| Formula | Symmetry | Method | Energy relative to the composition-weighted average of CaCdGe and CaCdSi in their P4/nmm forms [meV/atom] |
|---|---|---|---|
| Ca4Cd4SiGe3 | I4mm, tetragonal | r²SCAN+D3(BJ)-ATM | 0.075 |